Simulation summary

* GeSiS₂Se₂ [P1, no. 1], P1 order with 67% unlike pairs: optB88-vdW (remark: doubtful: it includes the strain energy of another functional's geometry) energy difference ΔE with respect to the C2 arrangement having 67% dissimilar-atom pairs 1.002 meV atom⁻¹